Calculated properties

Crystal, Symmetry, Functional, Calculated Eg [eV]
LaCoN3, C2/m, HSE, 1.36